First-principles data

With DFT-r2SCAN, we obtain for a Zr-on-Nb substitution (Zr_Nb) (site 2 of 2) in LaNb2O8Y in C2 (x_Zr = 10%) a unit-cell parameter a of 7.223 Å, a cell length b of 11.25 Å, a c-axis length of 5.166 Å, a ⟨d⟩ from the doped site to its 4 NNs of 2.017 Å and an atomic volume change ΔΩ/Ω0 of 0.186 %.